Formula  Symmetry  Case  Theory  Shortest Zn–Zn distance [angstrom]
ZnFe7  R-3m  close pair  r²SCAN  2.491